Crystal; Symmetry; Method; Modulus of rigidity [GPa]; Modulus of elasticity [GPa]
smithsonite (zinc carbonate); -; r²SCAN+rVV10; 61; 160
orthorhombic Sr4Zn3Si; Pmm2, no. 25; r2SCAN; 16; 40
tetragonal V3Se2; I4/mmm, no. 139; r²SCAN+rVV10; 44; 106
BaCaP4O12; P21/c; r²SCAN+rVV10; 26; 65
orthorhombic ZrTi2Ge; Cmcm, no. 63; r2SCAN; 72; 182
BaMg2Bi2; P-3m1; r2SCAN; 24; 59
normal spinel magnesium indium sulfide; -; r²SCAN+rVV10; 27; 73
Ba5Mn5O14; Ama2; r2SCAN; 64; 161
orthorhombic SrCaSn; Pnma, no. 62; r2SCAN; 22; 53
trigonal Ti2NH; P3m1, no. 156; r2SCAN; 117; 294
PtS; P42/mmc; r2SCAN; 36; 99
monoclinic Ti5S2; C2/c, no. 15; r2SCAN; 60; 158